Crystal; Space group; Theory; Formation energy per atom [eV/atom]
Sr6ZrO8; Fm-3m; r²SCAN; -3.16